Simulation summary

amorphous SiO$_2$ with 4.1×10¹⁴ OH/cm², bis(ethylcyclopentadienyl)ruthenium adsorbed on a full inhibitor layer of bis(dimethylamino)dimethylsilane (bound by SiMe2(NMe2)2 + H* → SiC4H12N* + C2H7N; 2.1 per nm²), 1.45 nm² supercell, gas pressure 10 Pa by transition-state theory on optB88-vdW//r²SCAN+rVV10 (remark: not checked against measurements; one patch of a glass that a learned potential made; the slab has a lower form; with estimated vibrations) → common logarithm of the fraction of sites occupied by the intact molecule at equilibrium at 250 °C, disregarding reactions -4.6
amorphous Al2O3 with 7.2 OH per nm², Mo(CO)6 adsorbed on a full inhibitor layer of methanethiol (bound by MeSH + OH* → CH3S* + H2O; 4.5 per nm²), 1.11 nm² cell, gas at 10 Pa by transition-state theory on ωB97M-V//r²SCAN+rVV10 (remark: not checked against measurements; one patch of a glass that a learned potential made; the slab has a lower form; with estimated vibrations) → common logarithm of the fraction of sites occupied by the intact molecule at equilibrium at 250 °C, disregarding reactions -6.0
clean TiN(100), imidazole adsorbed, 1.16 nm² supercell, gas pressure 10 Pa by transition-state theory on rev-vdW-DF2//r²SCAN+rVV10 (remark: not checked against measurements; its electronic state is in doubt) → common logarithm of the fraction of sites occupied by the intact molecule at equilibrium at 250 °C, disregarding reactions -3.5
a-Si$_3$N$_4$ slab terminated by NH$_2$ (4.3 nm⁻²) and NH (4.3 nm⁻²), thiophene adsorbed, 1.16 nm² supercell, gas pressure 10 Pa by transition-state theory on HSE06-D3(BJ)//r²SCAN+rVV10 (remark: not checked against measurements; one patch of a glass that a learned potential made; the slab has a lower form) → common logarithm of the fraction of sites occupied by the intact molecule at equilibrium at 250 °C, disregarding reactions -5.9
amorphous HfO$_2$ with 6.7×10¹⁴ OH/cm², (cyclopentadienyl)tris(dimethylamido)zirconium adsorbed, 1.19 nm² supercell, gas pressure 10 Pa by transition-state theory on ωB97M-V//r²SCAN+rVV10 (remark: not checked against measurements; includes a rearrangement of the surface; one patch of a glass that a learned potential made) → common logarithm of the fraction of sites occupied by the intact molecule at equilibrium at 250 °C, disregarding reactions -1.3
Ru(0001) (clean surface), tricarbonyl(1,3-cyclohexadiene)ruthenium adsorbed on a full inhibitor layer of 3-hexyne (bound by hexyne → C6H9* + ½ H2; 3.2 per nm²), 1.57 nm² supercell, gas pressure 10 Pa by transition-state theory on optB88-vdW//r²SCAN+rVV10 (remark: not checked against measurements; with estimated vibrations) → common logarithm of the fraction of sites occupied by the intact molecule at equilibrium at 250 °C, disregarding reactions -9.2
W(110) (clean surface), chlorotrimethylsilane adsorbed, 1.13 nm² supercell, gas pressure 10 Pa by transition-state theory on optB88-vdW//r²SCAN+rVV10 (remark: not checked against measurements) → common logarithm of the fraction of sites occupied by the intact molecule at equilibrium at 250 °C, disregarding reactions -5.4
disordered RuO$_2$ on Ru(0001) with an OH density of 3.8 nm⁻² (ruthenium native-oxide model), bis(ethylcyclopentadienyl)ruthenium adsorbed on a full inhibitor layer of (dimethylamino)trimethylsilane (bound by SiMe3(NMe2) + H* → SiC3H9* + C2H7N; 2.5 per nm²), 1.57 nm² supercell, gas pressure 10 Pa by transition-state theory on optB88-vdW//r²SCAN+rVV10 (remark: not checked against measurements; its electronic state is in doubt; one patch of a glass that a learned potential made; with estimated vibrations) → common logarithm of the fraction of sites occupied by the intact molecule at equilibrium at 250 °C, disregarding reactions -6.1
Cl-covered Si$_{0.5}$Ge$_{0.5}$(100)-(2×1) in which both atoms of every dimer carry one Cl each, SiH2Cl2 adsorbed, 1.22 nm² supercell, gas pressure 10 Pa by transition-state theory on rev-vdW-DF2//r²SCAN+rVV10 (remark: not checked against measurements; one random arrangement of the alloy) → common logarithm of the fraction of sites occupied by the intact molecule at equilibrium at 250 °C, disregarding reactions -10.1
Cu(100) (clean surface), HfCl4 adsorbed on a full inhibitor layer of (dimethylamino)trimethylsilane (bound by SiMe3(NMe2) → SiC5H14N* + ½ H2; 2.0 per nm²), less one molecule per cell,, 1.01 nm² supercell, gas pressure 10 Pa by transition-state theory on optB88-vdW//r²SCAN+rVV10 (remark: not checked against measurements; with estimated vibrations) → common logarithm of the fraction of sites occupied by the intact molecule at equilibrium at 250 °C, disregarding reactions 0.0
bare Mo(110), MoCl5 adsorbed on a full inhibitor layer of isopropanol (bound by iPrOH → C3H7O* + ½ H2; 3.9 per nm²), less one molecule per cell,, 1.54 nm² cell, gas at 10 Pa by transition-state theory on rev-vdW-DF2//r²SCAN+rVV10 (remark: not checked against measurements; the inhibitors move aside, over an unknown barrier; with estimated vibrations) → common logarithm of the fraction of sites occupied by the intact molecule at equilibrium at 400 °C, disregarding reactions 0.0
H/Si(100)-(2×1) at one H per dimer atom, tricarbonyl(1,3-cyclohexadiene)ruthenium adsorbed, 1.18 nm² supercell, gas pressure 10 Pa by transition-state theory on ωB97M-V//r²SCAN+rVV10 (remark: not checked against measurements) → common logarithm of the fraction of sites occupied by the intact molecule at equilibrium at 250 °C, disregarding reactions -9.0